| Formula | Space group | Functional | Result |
|---|---|---|---|
| PdY | No. 63 | r2SCAN | shear modulus 27.7 GPa; Young's modulus 75.3 GPa; Poisson ratio 0.36; density 7.27 g/cm³; hydrostatic bulk modulus 87.5 GPa; universal anisotropy index 0.45 |
| BiCdAcO | No. 129 | r²SCAN+rVV10 | electrons per atom (filled shells, Ac 6d) 1.3; band centre from the valence band top (filled shells, Ac 6d) -4.16 eV; electrons per atom (filled shells, Ac 5f) 0.4; band centre from the valence band top (filled shells, Ac 5f) -3.66 eV; electrons per atom (filled shells, Cd 4d) 10; band centre from the valence band top (filled shells, Cd 4d) -9.44 eV |
| Au2RhBa4 | No. 12 | r2SCAN | plasma frequency 2.46 eV; rms Fermi velocity 3.50 ×10⁵ m/s; resistivity times mean free path 30.6 ×10⁻¹⁶ Ω m²; lowest plasma frequency 2.29 eV; highest plasma frequency 2.65 eV; resistivity times mean free path along best axis 27.7 ×10⁻¹⁶ Ω m² |
| EuLi2GeO4 | No. 121 | r2SCAN | magnetic moment 0.88 μB/atom |